Calculated properties

With DFT-r2SCAN, we obtain for LiZrP [I4/mmm] a Zr NQCC (absolute value) of 6.49 MHz, a maximum zirconium nuclear quadrupole resonance (NQR) frequency of 1.95 MHz, an electric field gradient (EFG) Vzz at phosphorus nuclei of 1.67 ×10²¹ V/m² and an EFG asymmetry parameter η at the P site of 0.00.
With DFT-r2SCAN, we obtain for LaSc2ZrO [P4/mmm] an electric field gradient (EFG) Vzz at lanthanum nuclei of -26.5 ×10²¹ V/m², an EFG asymmetry parameter η at the La site of 0.00, a La NQCC (absolute value) of 132 MHz, a maximum lanthanum nuclear quadrupole resonance (NQR) frequency of 28.2 MHz, an electric field gradient (EFG) Vzz at scandium nuclei of -2.16 ×10²¹ V/m² and an EFG asymmetry parameter η at the Sc site of 0.66.
Calculations on Ni4GeSi3 [P2_1/m] with DFT-r2SCAN yield a PDOS(EF) of nickel 3d orbitals per eV per atom of Ni of 0.26, a PDOS(EF) of germanium 4s orbitals per eV per atom of Ge of 0.050, a PDOS(EF) of germanium 4p orbitals per eV per atom of Ge of 0.19 and a PDOS(EF) of silicon 3p orbitals per eV per atom of Si of 0.18.
Calculations on AlRuIrO6 [P-31c] with DFT-r2SCAN yield an average Al Bader charge of 2.59 e, an average Ru Bader charge of 2.04 e, an average Ir Bader charge of 1.89 e and an average O Bader charge of -1.09 e.